Task: estimate the r2SCAN+rVV10 result for a vertical HfNBr/HfNI heterostructure of monolayers.
Answer: binding energy 14.9 meV/Å², spacing 3.66 Å and interface dipole -0.0217 eV

Task: estimate the r2SCAN+rVV10 result for a vertical Sb2Te2Se/SnS heterostructure of monolayers.
Answer: binding energy 18.6 meV/Å², spacing 3.40 Å and interface dipole 0.0605 eV

Task: estimate the r2SCAN+rVV10 result for a vertical Bi2Te2Se/MoO3 heterostructure of monolayers (remark: unreliable, as it has next to no gap).
Answer: binding energy 11.9 meV/Å² and spacing 3.13 Å

Task: estimate the r2SCAN+rVV10 result for a vertical WTeS/MoTeSe heterostructure of monolayers.
Answer: binding energy 17.7 meV/Å², spacing 3.42 Å and interface dipole 0.0337 eV